According to HSE06-D3(BJ)//r2SCAN+rVV10, the etch step (*Ge)2(*GeH)GeH + N2O(g) → (*Ge)2GeH-O-*GeH + N2(g) (N2O inserting O into the Ge-Ge dimer bond) on Ge(100)-(2×1), with one H on each dimer atom (1.28 nm² cell) (remark: its k-points omit Γ, so the gap may be too wide) has a lowest unoccupied level of the slab (after the step, with any gaseous product gone, relative to vacuum) of -3.40 eV.